Computed values

* TlAgTe2 (I-42d): r2SCAN centroid of the occupied silver d states -4.01 eV
* AgSnTe2 (Pmmn, no. 59): r2SCAN centroid of the occupied silver d states -4.15 eV